Calculated properties

Compound; Symmetry; Functional; Elastic constant C44 [GPa]; Poisson's ratio (Hill average); Vickers hardness (empirical estimate) [GPa]; Longitudinal speed of sound in a polycrystal [km/s]; Transverse speed of sound in a polycrystal [km/s]; Elastic Debye temperature [K]
In5AlAs3Sb3; P3m1, #156; PET-MAD-S 1.6 (machine-learned potential); 20.20; 0.301; 3.436; 3.858; 2.057; 218.6